titanium aluminide (TiAl) [P4/mmm], migration of the C interstitial, in the fastest direction, within the (001) plane; r2SCAN + harmonic transition-state theory (remark: not checked against measurements; run without spin, though r2SCAN would give the crystal moments; reaching this path from the most stable site may cost more); log10 of the diffusion coefficient in m²/s at 100 °C -40.1; log10 of the diffusion coefficient in m²/s at 400 °C -24.9; log10 of the diffusion coefficient in m²/s at 800 °C -17.7; diffusion activation energy Q (from the slope of the Arrhenius plot at 400 °C) 2.56 eV; base-10 logarithm of the Arrhenius prefactor for diffusion in m²/s at 400 °C -5.7
Ru2Al3 [I4/mmm], O migration by the interstitial mechanism, in the fastest direction, within the (001) plane; RPBE + harmonic transition-state theory on rescaled r2SCAN geometries and vibrations (remark: not checked against measurements); log10 of the diffusion coefficient in m²/s at 100 °C -11.9; log10 of the diffusion coefficient in m²/s at 400 °C -9.5; log10 of the diffusion coefficient in m²/s at 800 °C -8.3; diffusion activation energy Q (from the slope of the Arrhenius plot at 400 °C) 0.41 eV; base-10 logarithm of the Arrhenius prefactor for diffusion in m²/s at 400 °C -6.4
Ti2AlC [P63/mmc], O migration by the interstitial mechanism, in the slowest direction, along [001]; RPBE + harmonic transition-state theory on rescaled r2SCAN geometries and vibrations (remark: not checked against measurements; one saddle of the network is mostly a move of host atoms, with an assumed prefactor; reaching this path from the most stable site may cost more); log10 of the diffusion coefficient in m²/s at 100 °C -61.3; log10 of the diffusion coefficient in m²/s at 400 °C -36.5; log10 of the diffusion coefficient in m²/s at 800 °C -25.1; diffusion activation energy Q (from the slope of the Arrhenius plot at 400 °C) 4.12 eV; base-10 logarithm of the Arrhenius prefactor for diffusion in m²/s at 400 °C -5.7
tantalum carbide (TaC) [Fm-3m], migration of the Cl interstitial, at rest Cl takes a site of C and pushes that atom out; PBEsol + harmonic transition-state theory on rescaled r2SCAN geometries and vibrations (remark: not checked against measurements; the small cell strains the interstitial, raising its energy; the small cell strains the saddle, raising its energy; a lower path may have been missed; most of the impurity would be trapped at vacancies, so a measured diffusivity would be lower); log10 of the diffusion coefficient in m²/s at 100 °C -51.4; log10 of the diffusion coefficient in m²/s at 400 °C -31.8; log10 of the diffusion coefficient in m²/s at 800 °C -22.7; diffusion activation energy Q (from the slope of the Arrhenius plot at 400 °C) 3.25 eV; base-10 logarithm of the Arrhenius prefactor for diffusion in m²/s at 400 °C -7.4